1. Cu migration along the hcp Ru (10-12)[1-210] symmetric tilt GB: PBEsol (remark: the same calculation in r2SCAN missed its lab check; may depend on the cell's width) E_m(Cu_i) along [10-1-1], interstitial or interstitialcy 2.14 eV